transition-state theory on RPBE with r2SCAN+rVV10's prefactor run on individual Zn atom on the (100) surface of Cu (remark: the same calculation in r2SCAN+rVV10 missed its lab check on barriers) finished: hopping rate per path in the easiest direction at 25 °C = 3.6e+08 s⁻¹, hopping rate per path in the easiest direction at 100 °C = 2.3e+09 s⁻¹, hopping rate per path in the easiest direction at 250 °C = 1.9e+10 s⁻¹, hopping rate per path in the easiest direction at 400 °C = 6.2e+10 s⁻¹
transition-state theory on HSE06//r2SCAN+rVV10 with r2SCAN+rVV10's prefactor run on adsorbed Re monomer on fully Cl-capped Si(111) (one Cl per topmost Si) (remark: the same calculation in r2SCAN+rVV10 missed its lab check on barriers; it has partly or wholly broken a bond of the surface; the program warned about an electronic state; assumes that the spin changes freely along the path) finished: hopping rate per path in the easiest direction at 25 °C = 2.2 s⁻¹, hopping rate per path in the easiest direction at 100 °C = 640 s⁻¹, hopping rate per path in the easiest direction at 250 °C = 420000 s⁻¹, hopping rate per path in the easiest direction at 400 °C = 1.5e+07 s⁻¹